With optB88-vdW//r²SCAN+rVV10, we obtain for the reaction RuCp2 → C10H9Ru* + H* (by C-H scission; RuCp2 = bis(cyclopentadienyl)ruthenium) at a full inhibitor layer of pyridine (bound by pyridine → C5H4N* + ½ H2; 4.7 per nm²) on clean (111) surface of copper (1.48 nm² cell) (remark: not checked against measurements; from a constrained structure, not a true saddle; the inhibitors move aside, over an unknown barrier) a ΔE‡ relative to the separated reactants of 4.01 eV, an activation energy E_a referenced to the adsorbed state of 4.73 eV and a change in transition-state energy due to the inhibitor (inhibited − uninhibited, most favorable site on each) of 3.61 eV.
Calculations on the reaction Ta-O + H2O → Ta-OH + H-O of one molecule with one Ta-O bond in Ta2O5 in non-crystalline form (at one 1.85 Å bond picked for a low transition state, with the attacked Ta bonded to 5 O, and the leaving O to 2 Ta at an angle of 134° to the bond) with r²SCAN+rVV10 (remark: barely checked against measurements; a learned potential made the glass; other bonds change too; probably about 0.2 eV too low, to judge by coupled cluster on molecules; the search is unsure in glasses with a metal; the attacked bond doesn't fully break; a higher saddle may lie on the way) yield a transition state energy E_TS (referenced to the free gas and pristine glass) of -0.36 eV and an activation energy relative to the molecule's lowest-energy state next to the bond of 0.70 eV.
Calculations on the ligand transfer O* + NbF5 → O-NbF4* + F*, which hands F to a top Cu atom (originally bonded to 1 O) on Cu2O(111) at zero adsorbate coverage (1.24 nm² cell) with RPBE//r²SCAN+rVV10 (remark: not checked against measurements; a higher saddle may lie on the way; a lower path may exist; a spin crossing wasn't calculated; much of the barrier may be the way back from a partly reacted state) yield a saddle-point energy relative to the separated reactants of 0.07 eV and a transition-state energy relative to the final state, E_TS − E_FS of -0.01 eV.
Calculations on the reaction O-[C3H9Si]* + MoO2Cl2 → O-MoOCl2(O[C3H9Si])* at a full inhibitor layer of (dimethylamino)trimethylsilane (bound by SiMe3(NMe2) + H* → SiC3H9* + C2H7N; 2.7 per nm²), less one molecule per cell, on amorphous Al2O3 with 7.2 OH/nm² (1.11 nm² cell) with r²SCAN+rVV10 (remark: not checked against measurements; from a constrained structure, not a true saddle; one patch of a glass that a learned potential made; the slab has a lower form) yield a ΔE‡ relative to the separated reactants of 0.20 eV and an activation energy E_a referenced to the adsorbed state of 1.65 eV.